First-principles data

Task: estimate the r2SCAN+rVV10 result for amorphous Ge49Sb7Se22Te22 (remark: a learned potential made the glass; this method failed its lab check; its conductivities tend to be low).
Answer: Allen-Feldman thermal conductivity (600 K) 0.181 W/(m K)